Computed values

## CeHCl5 (space group C2/c, #15)
HSE06 results
computed Eg^dir: 2.91 eV
computed energy gap including spin-orbit interaction: 2.80 eV
computed Eg^dir (with SOC): 2.80 eV